Computed values

When the $\mathrm{Se_{O}}$ defect in baddeleyite-type hafnium oxide (charge state +1, total spin 1/2, O site with CN = 3 (avg. O–Hf 2.08 Å), point group ≈ C1) is calculated with r2SCAN on HSE06 geometries (remark: this charge is never the stable one), the net spin on all the Hf atoms is 0.05 electrons, the net spin on all the O atoms is 0.44 electrons and the net spin on all the Se atoms is 0.52 electrons.
We ran HSE06 + one-dimensional multiphonon theory on the $\mathrm{H_{i}}$–$\mathrm{S_{N}}$ pair in gallium nitride (total magnetization (μB): 1 for q = +1, 0 for q = 0, metastable minimum for q = +1) (remark: one charge is never the lowest (negative U); the pair isn't bound at some charges; other routes probably dominate; such values missed their lab check badly, and real capture can be far faster) and found that its direct multiphonon capture cross-section at 300 K (electron capture at charge +1) is 9.8e-15 cm², its direct multiphonon capture cross-section at 150 K (electron capture at charge +1) is 7.9e-15 cm², its direct multiphonon capture cross-section at 450 K (electron capture at charge +1) is 1.4e-14 cm², its direct multiphonon capture coefficient at 300 K (electron capture at charge +1) is 2.6e-07 cm³/s and its activation energy of the capture cross-section near 300 K (electron capture at charge +1) is 0.02 eV.
When a Zn atom (bonded to 4 O; 3.04 Å from the defect) at interstitial H (charge -1; as a hydroxyl; nearest metals Zn at 2.5 Å, Zn at 2.6 Å, Ga at 2.7 Å, In at 2.9 Å and Zn at 3.0 Å) in amorphous mixed oxide of indium, gallium and zinc in the atomic proportions 1:1:2 is calculated with LAK on r2SCAN geometries (remark: such values missed their lab check; a learned potential made the glass; metals trap two of the electrons, and in HSE06 such forms are almost never as stable as charge +1; includes a lasting rearrangement of the glass), the quadrupole coupling C_Q of ⁶⁷Zn is -18.9 MHz.
We ran DFT (r2SCAN) on BP (F-43m) with C on 3.12% of the B sites (1.3×10²¹ cm⁻³) (periodic array of neutral dopants, at the undoped r2SCAN lattice) (remark: not checked against measurements) and found that its change from spin-orbit coupling in the Fermi level's depth in the band (undoped host with as many electrons in rigid bands) is 0.000 eV.
When an O atom (neighbours In at 2.09 Å (which has 4 O), In at 2.22 Å (6 O), In at 2.24 Å (6 O), In at 2.45 Å (6 O)) in amorphous In$_{2}$O$_{3}$ (defect-free, melt-quenched sample 7) is calculated with DFT (r2SCAN) (remark: not checked against measurements; a learned potential made the glass), the initial-state O 1s binding-energy shift (relative to its element's mean in the defect-free film) is 0.22 eV.
When an O atom (bonded to 1 Ga and 3 Zn; 3.60 Å from the defect) at an O vacancy holding one H (charge -1; as H on metal; the missing O was bonded to 4 Zn; nearest metals Zn at 1.6 Å, Zn at 1.8 Å, Zn at 2.1 Å, Zn at 2.3 Å and Zn at 3.1 Å) in amorphous ternary oxide containing gallium and zinc in a mole ratio of 1 to 5 is calculated with DFT (r2SCAN) (remark: such values missed their lab check; a learned potential made the glass; it may ionize in a larger cell; metals trap two of the electrons, and in HSE06 such forms are almost never as stable as charge +1), the quadrupole coupling C_Q of ¹⁷O is 3.71 MHz and the field-gradient asymmetry η is 0.30.
When a single Co adatom on two layers of pseudomorphic Mo on Ta(110) is calculated with DFT (PBEsol) (remark: the same calculation in r2SCAN+rVV10 missed its lab check on metal adatoms; the added element's arrangement is assumed), the adsorption energy from the free atom (negative if bound) is -5.006 eV.
When a suspended (110)-oriented film, 0.42 nm in thickness, of platinum dialuminide (space group Fm-3m) (thickness of 2 atomic planes) is calculated with DFT (r2SCAN), the relaxed interlayer spacing (layers 1 and 2 from the top) is 1.890 Å.